Compound  Symmetry  System  Functional  Remark  Result
reaction Al(CH3CH(CH2)CH3)3* → Al(CH3CH(CH2)CH3)2* + CH3CH(CH2)CH3* on Al/Ni-terminated NiAl(110) precovered with 3.0 (EtCp) per nm²  -  in-plane cell area 1.64 nm²  harmonic transition-state theory on r²SCAN+rVV10//rev-vdW-DF2  the same calculation in rev-vdW-DF2 missed its lab check on clean surfaces' barriers; only an estimate, as no saddle converged; may be too fast, as any rise to the separated fragments isn't counted  log₁₀ of the forward rate constant k_f (s⁻¹) at 200 °C -21.4; log₁₀ of the forward rate constant k_f (s⁻¹) at 300 °C -15.7; log₁₀ of the forward rate constant k_f (s⁻¹) at 400 °C -11.7; log10 of the reactive sticking probability at 300 °C, assuming no blocking by the layer -26.4
hydroxylated α-cristobalite SiO₂(101) (single silanols, 4.9 OH/nm²)  -  band of the torsion of OH bonded to Si (mixed with the motion of the slab's own bonds; the highest in wavenumber of 3 such; one mode per cell) at the reacting site after the step Si-O-H* + HfCl4 → Si-O-HfCl3* + HCl (earlier: SiCl4 binds at O-H and loses Cl as HCl, then H2O replaces the grafted group's Cl with OH, releasing HCl (three times)), in-plane cell area of 1.6 nm²  r²SCAN+rVV10  such values missed their lab check in r2SCAN+rVV10; the product may have lower forms; less sure, as it couples to atoms that were held  harmonic wavenumber 776 1/cm
zirconium nitride  Fm-3m  stretched along [111] with all other stress components relaxed to a constant 8 GPa hydrostatic pressure, stress and strain in excess of their hydrostatic values  RPBE  past the first instability in r2SCAN  true tensile stress at 22.5% strain 66.4 GPa; true tensile stress at 25% strain 72.1 GPa; true tensile stress at 27.5% strain 77.1 GPa; true tensile stress at 30% strain 81.7 GPa; true tensile stress at 32.5% strain 85.6 GPa; true tensile stress at 35% strain 88.9 GPa
bond scission in Si₃H₈* to give SiH₃SiH₂* and SiH₃* on Si-terminated NiSi₂(111) with a pre-existing Ni adlayer of 15.6 atoms per nm²  -  in-plane cell area 1.15 nm²  rev-vdW-DF2  this method missed its lab check on clean surfaces' barriers; an adsorbate has partly split; it may split as it lands; the barrier may be far too high, as the path may not begin at the reactant's lowest pose; the saddle is mainly another motion than the bond's breaking  E_a from the adsorbed reactant 0.73 eV
non-crystalline In–Ga–Zn oxide with [In]:[Ga]:[Zn] = 3:2:1  -  O atom (neighbours Ga at 1.88 Å (which has 4 O), Ga at 1.93 Å (4 O), In at 2.13 Å (6 O); 1.45 Å from the defect) at an O vacancy (charge +2; the missing O was bonded to 1 In and 2 Ga; nearest metals Ga at 1.7 Å, In at 2.3 Å, Ga at 2.9 Å, Ga at 3.0 Å and In at 3.5 Å)  r²SCAN with a full core hole  such values missed their lab check; a learned potential made the glass  change in oxygen K-edge X-ray absorption onset energy from that of the same atom without the defect -0.07 eV; change in oxygen K-edge X-ray absorption centroid energy from that of the same atom without the defect -0.32 eV
Ga dangling bond (backed by two As and one O) with an added Cl near the Al₂O₃/cation-terminated In₀.₅Ga₀.₅As(001) interface  -  within In₀.₅Ga₀.₅As at 0.3 Å from interface 2, formed by Al₂O₃ and the lower In₀.₅Ga₀.₅As(001) surface ending in a cation plane  HSE  one site in one model; the site was built around H, so may be tight; a lower structure may be missing; the passivant also bonds to other atoms; not checked against measurements  passivation reaction energy relative to Cl₂ molecules, with the Fermi level at In₀.₅Ga₀.₅As midgap (negative if exothermic) -1.64 eV; passivation energy E_pass (HCl in, 1/2 H₂ out, negative = exothermic) at midgap Fermi level of In₀.₅Ga₀.₅As -0.66 eV
near-interface O vacancy with both H and F added, for a-HfO₂ on a-SiO₂  -  distance from interface 1 into the amorphous HfO₂: 0.3 Å  HISS  one site in one model; not checked against measurements  passivation energy relative to free H and F atoms (positive for binding), charge state +1 unchanged 6.94 eV; passivation energy relative to free H and F atoms (positive for binding), charge state 0 unchanged 8.29 eV; E_bind (positive = bound) referenced to single H and F atoms in vacuum, E_F = E_C of a-HfO₂ 10.13 eV
amorphous oxide of In and Ga in the atomic ratio 3:1  -  In atom (bonded to 6 O at 2.08 to 2.32 Å), quenched sample no. 7, free of defects  r²SCAN  such values missed their lab check, which had only other elements; a learned potential made the glass  C_Q (e²qQ/h) of ¹¹⁵In -154 MHz; electric field gradient asymmetry parameter 0.23
amorphous oxide of Ga and Zn in the atomic ratio 2:1  -  Ga atom (bonded to 4 O; 3.90 Å from the defect) at interstitial H (charge -1; as H on metal; nearest metals Ga at 1.5 Å, Ga at 3.3 Å, Zn at 3.3 Å, Ga at 3.3 Å and Ga at 3.4 Å)  LAK on r²SCAN geometries  such values missed their lab check; a learned potential made the glass; usually not the lowest form at this charge; includes a lasting rearrangement of the glass  nuclear quadrupole coupling constant C_Q of ⁷¹Ga 19.4 MHz
non-crystalline In–Ga–Zn oxide with [In]:[Ga]:[Zn] = 1:4:1  -  H atom (neighbours Ga at 1.57 Å (which has 3 O); nearest O at 2.39 and 2.70 Å) at an O vacancy holding one H (charge 0; as H on metal; the missing O was bonded to 3 Ga; nearest metals Ga at 1.8 Å, Ga at 2.1 Å, Ga at 2.3 Å, Zn at 2.8 Å and Ga at 3.1 Å)  r²SCAN  a learned potential made the glass; this form is never the stable one in HSE06  integrated s spin density within the atom's PAW sphere 0.002 electrons
Al(CH3CH(CH2)CH3)2(Me-amd) adsorbed on Al/Cu-terminated θ-CuAl2(101)  -  Me-amd: N,N'-dimethylacetamidinate  detailed balance with unit sticking on optB88-vdW//rev-vdW-DF2  the same calculation in rev-vdW-DF2 missed its lab check on binding energies  log10 k_des(200 °C) in s⁻¹ 2.3; log10 k_des(300 °C) in s⁻¹ 5.4; log10 k_des(400 °C) in s⁻¹ 7.5
sphalerite-type AlN with Be and Ge occupying 12.5% and 12.5% of the cation sublattice, respectively  -  zero external stress, random alloy modelled by one Al₃₆Be₆Ge₆N₄₈ SQS  r²SCAN  not checked against measurements  energy referenced to the wurtzite polymorph 5.4 meV per formula unit
monoclinic hafnium oxide  P2₁/c  F substitutional on O paired with a S substitutional on O, charge 0, spin 1/2, on the O site with 3 Hf at a mean 2.08 Å and the O site with 3 Hf at a mean 2.08 Å, about C1 symmetry, nucleus: S with 4 Hf at 2.40 to 3.03 Å, 1 F at 2.63 Å and 2 O at 2.73 to 2.75 Å, part of the defect, 2.4 Å from the atom with the most spin  r²SCAN on HSE06 geometries  this charge is never the stable one  C_Q(³³S) -6.92 MHz; spin-up minus spin-down electron count in the atom's Voronoi cell 0.018 electrons
hydroxyl-terminated bixbyite In₂O₃(111) with 3.4 bridging OH groups per square nanometer  -  surface In atom (bonded to 5 O; 1.5 Å below the adsorbate-free surface's top heavy atom) beside the adsorbed product of the step O-InMe2* + H2O → O-InMe(OH)* + CH4 (earlier: InMe3 binds at O-H and loses Me as CH4), surface coverage 0.56 nm⁻²  HSE06 ΔSCF on r²SCAN+rVV10 geometries  its lab check passed, but had no case like this; its calibration, in a metal, may not carry over; the product may have lower forms  In 3d5/2 core-level binding energy (CLBE, from the surface's pre-adsorption vacuum level, aligned to one measured peak) 448.81 eV
amorphous-phase MgAl₂O₄  -  one H2 molecule  rev-vdW-DF2 on r²SCAN+rVV10 geometries  not checked against measurements; a learned potential made the glass  solution energy at the most stable site (relative to the free gas, negative if bound, median of 5 cells) 0.18 eV
Mo(110) (clean surface)  -  C atom (bonded to 2 H, C and P) of intact adsorbed BuPO3H2, surface coverage 0.65 nm⁻²  r²SCAN+rVV10  -  C-H bond distance 1.09 angstrom; C–C bond length 1.54 angstrom; C-P bond distance 1.77 angstrom; height above the topmost non-hydrogen atom of the adsorbate-free surface 4.5 angstrom
Ga₂O₃ with an amorphous structure  -  Ga atom (bonded to 5 O; 3.53 Å from the defect) at interstitial H (charge -1; as H on metal; nearest metals Ga at 1.7 Å, Ga at 1.9 Å, Ga at 2.8 Å, Ga at 3.2 Å and Ga at 3.3 Å)  LAK on r²SCAN geometries  such values missed their lab check; a learned potential made the glass; usually not the lowest form at this charge  nuclear quadrupole coupling constant C_Q of ⁷¹Ga -25.9 MHz
alpha-alumina  R-3c  Ca substitutional on Al paired with a F substitutional on O, charge +2, spin 1, about C1 symmetry, nucleus: O with 3 Al at 1.86 to 1.96 Å, 1 O at 2.13 Å and 1 Ca at 2.14 Å, 2.13 Å from the atom with the most spin, mean of 2 alike  HSE  -  ¹⁷O principal hyperfine coupling constant (smallest in magnitude) 2.69 MHz; principal component of A(¹⁷O) with the second-largest magnitude 2.89 MHz; oxygen-17 hyperfine interaction tensor eigenvalue farthest from zero -106 MHz; core-polarisation term of the isotropic ¹⁷O HFCC 30.2 MHz
HZO  P-1  Re substitutional on Hf, ordered alloy  HSE  spin-orbit coupling matters here, and is left out; less sure for a partly filled d or f shell; the host's gap may be too narrow  (3+/2+) triple donor level above the valence band 1.36 eV; (3+/2+) triple donor level below the conduction band 4.08 eV; (2+/+) double donor level above the valence band 1.93 eV; (2+/+) double donor level below the conduction band 3.52 eV; (+/0) donor level above the valence band 2.97 eV; (+/0) donor level below the conduction band 2.48 eV
niobium disilicide  P6₂22  Ir substitutional on Nb  r²SCAN  not checked against measurements  Ir impurity formation energy, referenced to bulk Ir and bulk Nb 1.31 eV
zincblende gallium arsenide  -  N substitutional on As paired with H in an interstitial position, spin state with total moment 1 μB for defect charge 0 and 0 μB for defect charge -1, metastable form of the defect at charge -1  HISS  from an extrapolated curve; such barriers missed their lab check, and real ones can be far lower  classical activation energy for hole capture at charge -1, from the CC diagram 1.11 eV
gaseous ZnEt(NMe2)  -  name: (dimethylamido)(ethyl)zinc  G0W0@ωB97X-D3(BJ)//ωB97X-D3(BJ)  not checked against measurements  vertical ionization energy from occupied level 8 (counted from the HOMO, degenerate levels as one) 14.5 eV; vertical ionization energy from occupied level 9 (counted from the HOMO, degenerate levels as one) 15.0 eV; vertical ionization energy from occupied level 10 (counted from the HOMO, degenerate levels as one) 15.0 eV; vertical ionization energy from occupied level 11 (counted from the HOMO, degenerate levels as one) 15.2 eV; vertical ionization energy from occupied level 12 (counted from the HOMO, degenerate levels as one) 16.6 eV; vertical ionization energy from occupied level 13 (counted from the HOMO, degenerate levels as one) 16.6 eV
gaseous BHMeCl  -  name: chloro(methyl)borane  binary-encounter-Bethe (BEB) theory on G0W0 levels//ωB97X-D3(BJ)  not checked against measurements  total cross section for ionization by electron impact at 12 eV 0.0763 Å²; total cross section for ionization by electron impact at 15 eV 0.877 Å²; total cross section for ionization by electron impact at 20 eV 3.03 Å²; total cross section for ionization by electron impact at 30 eV 6.05 Å²; total cross section for ionization by electron impact at 50 eV 8.40 Å²; total cross section for ionization by electron impact at 70 eV 8.80 Å²
gas-phase ion-pair formation e⁻ + MgH(NEt2) → MgH⁻ + NEt2⁺ (rearranged) + e⁻  -  -  r²SCAN-D4//ωB97X-D3(BJ)  not checked against measurements  thermodynamic threshold energy at 0 K 7.33 eV